Computed values

Task: estimate the RPBE result for Mg₃HgTe₄ (space group P4̄3m).
Answer: mixing energy relative to MgTe and HgTe in the F4̄3m structure 0.563 meV/atom